Formula; Space group; Case; Theory; Remark; Result; experimental value
ZrWO₅; I4mm, tetragonal; -; DFT-r2SCAN; -; mean electron mass 0.47 electron masses; -
In₃As₂Sb; P3m1, trigonal; -; PET-OMAD-S (machine-learned potential); -; volume 30.3 Å³ per atom; -
SrAl₂HfO₆; P4/mmm, tetragonal; -; r2SCAN+rVV10; without LO-TO splitting; top optical phonon 871 cm⁻¹; -
rutile SnO2; P42/mnm; +1.5% uniaxial strain along [001]; revPBE; without LO-TO splitting; top optical phonon 674 cm⁻¹; unstrained SnO2 (rutile, P42/mnm): highest zone-centre phonon = 782 cm⁻¹ (single crystal, B2g)